{"formula": "Na5H4F", "sg": "C2/m, No. 12", "case": "(110) surface, 9.5 Å thin film", "xc": "optB88-vdW", "ionisation energy [eV]": 4.13}
{"formula": "HfSnTe4", "sg": "P3m1, No. 156", "case": "Bi_{Te} center (site 3 of 4), 1 in every 16 substituted", "xc": "PET-OMat-S (machine-learned potential)", "remark": "doubtful: it includes the strain energy of another functional's geometry", "substitution energy E_sub [eV]": 1.71}
{"formula": "Sc2TaNbO8", "sg": "P2, No. 3", "case": "V_{O}^0 center (site 4 of 4), 24 atoms per supercell", "xc": "mBJ", "calculated maximum gap around the Fermi energy [eV]": 2.915, "calculated E_LUMO − E_HOMO [eV]": 1.382}
{"formula": "Y4PtCu3", "sg": "Pmm2, No. 25", "xc": "vdW-DF2", "mean atomic volume [Å³ per atom]": 23.3}